Simulation summary

Q: What does r2SCAN give for the V_Ir^{0} defect in YIrZn4 in F-43m, No. 216 (24-atom cell)?
A: The mean outward shift of the defect site's first shell of neighbours is 0.017 Å and the largest shift of a host atom is 0.086 Å.

Q: What does PBEsol give for the V_O^{0} defect (site 2 of 2) in Cd2HfSnO6 in R3, No. 146 (30-atom cell, from the pure elements) (remark: doubtful: a label or description may not fit the structure that was computed)?
A: The formation energy is 3.80 eV.